compound & space group & case & theory & remark & result \\
\hline
RhHfAs & - & (10$\bar{1}$0)-cut slab, slab thickness of about 11 Å, indexed in the ordered cell, Hf atoms nearest the surface replaced with Zr & PBEsol+DMFT & - & largest long-lived d-shell local moment in the paramagnetic state 0.088 μB; maximum short-time (τ = 0) d-shell moment 1.219 μB; mass enhancement m*/m 1.059 \\
NiCuS4 & C2/c & sheet, 1 layer & PBEsol+DMFT & - & largest long-lived d-shell local moment in the paramagnetic state 0.110 μB; maximum short-time (τ = 0) d-shell moment 1.005 μB; mass enhancement m*/m 1.113 \\
alpha″-Fe$_8$N (101) & - & slab thickness = 4.1 Å & PBEsol+DMFT & - & largest long-lived d-shell local moment in the paramagnetic state 2.586 μB; maximum short-time (τ = 0) d-shell moment 2.795 μB \\
RuWB$_4$ (11$\bar{2}$0) & P$\bar{6}$m2 & slab thickness = 7.3 Å & PBEsol+DMFT & - & largest long-lived d-shell local moment in the paramagnetic state 0.120 μB; maximum short-time (τ = 0) d-shell moment 1.538 μB; mass enhancement m*/m 1.055 \\
Al$_2$PdMn (110) & P4/mmm & slab thickness = 6.0 Å & PBEsol+DMFT & - & largest long-lived d-shell local moment in the paramagnetic state 2.961 μB; maximum short-time (τ = 0) d-shell moment 3.222 μB \\
CrPt3 & I4/mmm & neutral Pt-on-Cr antisite, 32-atom cell & PBEsol+DMFT & - & largest long-lived d-shell local moment in the paramagnetic state 3.309 μB; maximum short-time (τ = 0) d-shell moment 3.623 μB \\
Ti3Fe5RuSi3 & Imm2 & - & PBEsol+DMFT & - & largest long-lived d-shell local moment in the paramagnetic state 0.072 μB; maximum short-time (τ = 0) d-shell moment 1.605 μB \\
Fe$_3$Te$_8$ & R$\bar{3}$ & substitutional Ni impurity at the Fe site, site fraction 1/9 & PBEsol+DMFT & - & largest long-lived d-shell local moment in the paramagnetic state 1.158 μB; maximum short-time (τ = 0) d-shell moment 1.949 μB \\
Ni$_2$HfTe$_3$ (001) & C2/m & slab thickness = 7.1 Å & PBEsol+DMFT & - & largest long-lived d-shell local moment in the paramagnetic state 0.299 μB; maximum short-time (τ = 0) d-shell moment 1.020 μB; mass enhancement m*/m 1.755 \\
BiNiAsO$_5$ & P$\bar{1}$ & - & PBEsol+DMFT & - & largest long-lived d-shell local moment in the paramagnetic state 1.877 μB; maximum short-time (τ = 0) d-shell moment 1.912 μB \\
Co$_7$Ge$_3$Si & P3m1 & substitutional Cu impurity at the Co site (next to 6 Co, 2 Ge and 3 Si), site fraction 1/21 & PBEsol+DMFT & - & largest long-lived d-shell local moment in the paramagnetic state 0.626 μB; maximum short-time (τ = 0) d-shell moment 1.534 μB \\
T′-lanthanum cuprate & - & substitutional Li impurity at the Cu site, site fraction 1/5 & PBEsol+DMFT & - & largest long-lived d-shell local moment in the paramagnetic state 0.254 μB; maximum short-time (τ = 0) d-shell moment 0.828 μB \\
PtCoFe & I4mm & - & PBEsol+DMFT & - & largest long-lived d-shell local moment in the paramagnetic state 2.215 μB; maximum short-time (τ = 0) d-shell moment 2.596 μB \\
Pd$_8$Mn & I4/mmm & - & PBEsol+DMFT & - & largest long-lived d-shell local moment in the paramagnetic state 4.132 μB; maximum short-time (τ = 0) d-shell moment 4.207 μB \\
Fe$_7$Mn (100) & I4/mmm & slab thickness = 5.9 Å & PBEsol+DMFT & - & largest long-lived d-shell local moment in the paramagnetic state 3.159 μB; maximum short-time (τ = 0) d-shell moment 3.431 μB \\
Cu$_4$Pd$_2$Ca$_2$P$_5$ & I4/mmm & - & PBEsol+DMFT & - & largest long-lived d-shell local moment in the paramagnetic state 0.022 μB; maximum short-time (τ = 0) d-shell moment 0.693 μB \\
Sr2MgRhO6 & R-3 & Na substituting for Sr, 1 in 6 & PBEsol+DMFT & not the ground state & largest long-lived d-shell local moment in the paramagnetic state 1.181 μB; maximum short-time (τ = 0) d-shell moment 1.886 μB \\
Nb$_5$Ba$_2$O$_9$ & P4/mmm & substitutional Hf impurity at the Nb site (4-fold site), x_Hf = 20% & PBEsol+DMFT & - & largest long-lived d-shell local moment in the paramagnetic state 0.194 μB; maximum short-time (τ = 0) d-shell moment 1.552 μB \\
Al$_2$CoTa (110) & P4/mmm & slab thickness = 10.0 Å & PBEsol+DMFT & - & largest long-lived d-shell local moment in the paramagnetic state 0.527 μB; maximum short-time (τ = 0) d-shell moment 1.416 μB; mass enhancement m*/m 1.543 \\
HgMnRb$_2$Cl$_6$ (11$\bar{2}$0) & R$\bar{3}$ & slab thickness = 10.9 Å & PBEsol+DMFT & not the ground state & largest long-lived d-shell local moment in the paramagnetic state 4.864 μB; maximum short-time (τ = 0) d-shell moment 4.878 μB \\
Ni$_2$Pd$_6$FeMn$_7$ & C2 & - & PBEsol+DMFT & not the ground state & largest long-lived d-shell local moment in the paramagnetic state 3.848 μB; maximum short-time (τ = 0) d-shell moment 3.947 μB \\
CoIr$_7$ & Fm$\bar{3}$m & substitutional Al impurity at the Co site, site fraction 1/4 & PBEsol+DMFT & - & largest long-lived d-shell local moment in the paramagnetic state 1.067 μB; maximum short-time (τ = 0) d-shell moment 1.730 μB \\
Sn$_2$Cu$_2$AgNi$_3$ & Pm & - & PBEsol+DMFT & - & largest long-lived d-shell local moment in the paramagnetic state 0.072 μB; maximum short-time (τ = 0) d-shell moment 0.954 μB; mass enhancement m*/m 1.287 \\
Al$_2$TiCl$_8$ & C2/c & - & PBEsol+DMFT & - & largest long-lived d-shell local moment in the paramagnetic state 1.951 μB; maximum short-time (τ = 0) d-shell moment 2.070 μB \\
Ti$_2$TaO$_6$ & P$\bar{3}$1m & - & PBEsol+DMFT & - & largest long-lived d-shell local moment in the paramagnetic state 0.290 μB; maximum short-time (τ = 0) d-shell moment 1.242 μB; mass enhancement m*/m 1.484 \\
HfNiP$_2$ & P4/nmm & - & PBEsol+DMFT & - & largest long-lived d-shell local moment in the paramagnetic state 0.037 μB; maximum short-time (τ = 0) d-shell moment 0.953 μB \\
ThCr2Si2-type TbFe2Ge2 & I4/mmm & (100) surface, 5.9 Å film & PBEsol+DMFT & - & largest long-lived d-shell local moment in the paramagnetic state 1.430 μB; maximum short-time (τ = 0) d-shell moment 2.098 μB; mass enhancement m*/m 3.235 \\
MnCd$_2$SbO$_6$ & C2/m & - & PBEsol+DMFT & not the ground state & largest long-lived d-shell local moment in the paramagnetic state 3.905 μB; maximum short-time (τ = 0) d-shell moment 3.981 μB \\
H$_2$MnOCl$_2$ & Pnma & - & PBEsol+DMFT & - & largest long-lived d-shell local moment in the paramagnetic state 4.877 μB; maximum short-time (τ = 0) d-shell moment 4.889 μB \\
VZn$_2$O$_4$ (100) & C2/m & slab thickness = 10.2 Å & PBEsol+DMFT & - & largest long-lived d-shell local moment in the paramagnetic state 1.005 μB; maximum short-time (τ = 0) d-shell moment 1.540 μB \\
Ni$_2$Pt$_3$Co$_2$Fe & P4mm & - & PBEsol+DMFT & - & largest long-lived d-shell local moment in the paramagnetic state 2.434 μB; maximum short-time (τ = 0) d-shell moment 2.698 μB \\
InTi$_3$ & Fm$\bar{3}$m & neutral Ti antisite on the In site, 32-atom supercell & PBEsol+DMFT & - & largest long-lived d-shell local moment in the paramagnetic state 1.345 μB; maximum short-time (τ = 0) d-shell moment 2.003 μB \\